Simulation summary

NaLi3MnN3 [R-3] | r2SCAN | ω_p 0.78 eV | Fermi-surface rms average of v_F 0.97 ×10⁵ m/s | bulk resistivity × electron mean free path 83.9 ×10⁻¹⁶ Ω m² | lowest plasma frequency ω_p 0.63 eV | maximum plasma energy ħω_p 1.01 eV | resistivity–mean free path product along the best axis 52.2 ×10⁻¹⁶ Ω m²